DFT results

low-density non-crystalline InGaZnO4 (mass density 5.24 g/cm³), Ga atom (bonded to 4 O at 1.82 to 1.88 Å) (the higher in coupling of 2 such), no defects, quench #5 by r2SCAN with semicore states (remark: such values missed their lab check; a learned potential made the glass) -> ⁷¹Ga quadrupolar coupling constant C_Q 15.0 MHz